| Formula | Space group | Case | Functional | Remark | Result |
|---|---|---|---|---|---|
| cubic Mo3Si | #223 | P on the Mo site (P_Mo) | r2SCAN | - | relaxation volume (216-site supercell) -0.3 Å³; distance from the defect atom to the nearest Mo atom 2.35 Å; displacement of the P defect atom from the center of its site 0.57 Å; Bader charge of the P defect atom -0.92 e |
| osbornite (TiN) | - | C at an interstitial site (C_i), in the lowest-lying minimum on its diffusion path | PBEsol | not checked against measurements | relaxation volume 10.8 Å³ |
| cubic C | #227 | N at an interstitial site (N_i), in the lowest-lying minimum on its diffusion path | r2SCAN | this method missed its lab check | relaxation volume (charge 0) 10.1 Å³ |
| 4H-SiC | #186 | Bi on the Si site paired with a vacant Si site (Bi_Si–Va_Si), in the lowest-lying minimum on its diffusion path | HSE06 | a rival form or path lies close; not checked against measurements | relaxation volume (charge +1, Fermi level at the valence band top) 1.3 Å³; relaxation volume (charge +1, Fermi level at the conduction band bottom) 1.7 Å³ |
| hexagonal GaN | - | B on the Ga site paired with a N interstitial (B_Ga–N_i), lowest formation energy configuration for each q | HSE06 | not checked against measurements | relaxation volume (charge 0) -1.7 Å³; slope of the formation energy with tensile biaxial strain in the (001) plane (charge 0) -46 meV/%; slope of the formation energy with tensile strain under uniaxial stress along [100] (charge 0, minimum over orientations) -70 meV/%; slope of the formation energy with tensile strain under uniaxial stress along [100] (charge 0, maximum over orientations) 92 meV/% |
| α-quartz SiO2 | - | B on the Si site paired with a vacant O site (B_Si–Va_O), lowest formation energy configuration for each q | r2SCAN | not checked against measurements | relaxation volume (charge 0) -8.0 Å³ |
| β-Si3N4 | - | Fe at an interstitial site (Fe_i), in the lowest-lying minimum on its diffusion path | r2SCAN | not checked against measurements | relaxation volume (charge 0) 1.5 Å³ |
| β-Ga2O3 | C2/m | interstitial Ge, in the lowest form on its migration path | PBEsol | a rival form or path lies close; not checked against measurements | relaxation volume (charge +2, Fermi level at the valence band top) 19.2 Å³; relaxation volume (charge +2, Fermi level at the conduction band bottom) 33.8 Å³ |
| theta-CuAl2 | #140 | Al-on-Cu antisite (Al_Cu) | r2SCAN | not checked against measurements | relaxation volume 7.7 Å³; slope of the formation energy with tensile biaxial strain in the (001) plane -59 meV/%; slope of the formation energy with tensile strain under uniaxial stress along [100] -19 meV/% |
| tetragonal Al4Ca | #139 | O at an interstitial site (O_i) | r2SCAN | - | relaxation volume (180-site supercell) 9.0 Å³; distance from the defect atom to the nearest Al atom 1.79 Å |
| orthorhombic TiSi2 | #70 | Nb on the Si site (Nb_Si), axes labelled so that c > b > a | r2SCAN | - | relaxation volume (192-site supercell) 8.7 Å³; distance from the defect atom to the nearest Ti atom 2.61 Å; displacement of the Nb defect atom from the center of its site 0.19 Å; Bader charge of the Nb defect atom 0.44 e |
| zinc-blende GaAs | F-43m | Cl on As's site, in its lowest form at each charge | r2SCAN | - | relaxation volume (charge +2, Fermi level at the valence band top) 12.7 Å³; relaxation volume (charge +2, Fermi level at the conduction band bottom) 48.1 Å³; slope of the formation energy with tensile biaxial strain in the (001) plane (charge +2, Fermi level at the valence band top) -66 meV/%; slope of the formation energy with tensile strain under uniaxial stress along [110] (charge +2, Fermi level at the valence band top) -32 meV/% |
| Si-I | - | substitutional In impurity paired with Na at an interstitial site (In_Si–Na_i), lowest formation energy configuration for each q | HSE06 | - | relaxation volume (charge 0) 24.6 Å³; slope of the formation energy with tensile biaxial strain in the (001) plane (charge 0) -189 meV/%; slope of the formation energy with tensile strain under uniaxial stress along [110] (charge 0, minimum over orientations) -97 meV/%; slope of the formation energy with tensile strain under uniaxial stress along [110] (charge 0, maximum over orientations) -80 meV/% |
| hcp Co | - | substitutional Zr impurity (Zr_Co) | RPBE | this method missed its lab check | relaxation volume 10.0 Å³; slope of the formation energy with tensile biaxial strain in the (001) plane -158 meV/%; slope of the formation energy with tensile strain under uniaxial stress along [100] -45 meV/% |
| monoclinic ZrO2 | #14 | C on the O site paired with C on the O site (C_O–C_O), lowest formation energy configuration for each q | r2SCAN | not checked against measurements | relaxation volume (charge +2, Fermi level at the valence band top) 2.7 Å³; relaxation volume (charge +2, Fermi level at the conduction band bottom) 2.9 Å³; slope of the formation energy with tensile biaxial strain in the (001) plane (charge +2, Fermi level at the valence band top) -66 meV/%; slope of the formation energy with tensile strain under uniaxial stress along [100] (charge +2, Fermi level at the valence band top) -3 meV/% |
| wurtzite AlN | - | Si on the Al site paired with Si on the Al site (Si_Al–Si_Al), lowest formation energy configuration for each q | DD-r²SCAN | not checked against measurements | relaxation volume (charge 0) 0.7 Å³; slope of the formation energy with tensile biaxial strain in the (001) plane (charge 0) 42 meV/%; slope of the formation energy with tensile strain under uniaxial stress along [100] (charge 0, minimum over orientations) -11 meV/%; slope of the formation energy with tensile strain under uniaxial stress along [100] (charge 0, maximum over orientations) 67 meV/% |